Calculated properties

Q: What does r²SCAN+rVV10 give for one Au atom on free-standing monolayer 1H-MoSe2 with a vacancy of one Mo and all its six Se neighbours (where it lands) (remark: the spin state depends on the k-mesh)?
A: The Au magnetic moment (Hirshfeld) is 0.03 μ_B and the total magnetisation is 1 μ_B.

Q: What does r²SCAN+rVV10 give for one Au atom on a free-standing pristine HfSe2 monolayer with the octahedral 1T structure (at the preferred binding site) (remark: the spin state depends on the k-mesh)?
A: The Au magnetic moment (Hirshfeld) is 0.00 μ_B and the total magnetisation is 1 μ_B.

Task: estimate the r²SCAN+rVV10 result for isolated Au atom on free-standing monolayer octahedral (1T) PtSe2 with one Pt site vacant (transition-state structure for through-plane migration across the sheet) (remark: the spin state depends on the k-mesh).
Answer: Au magnetic moment (Hirshfeld) 0.17 μ_B and total magnetisation 1 μ_B

Task: estimate the r²SCAN+rVV10 result for one Au atom on free-standing monolayer 1T-HfS2 with one S vacancy in the upper face (where it lands from above) (remark: the spin state depends on the k-mesh).
Answer: Au magnetic moment (Hirshfeld) 0.01 μ_B and total magnetisation 1 μ_B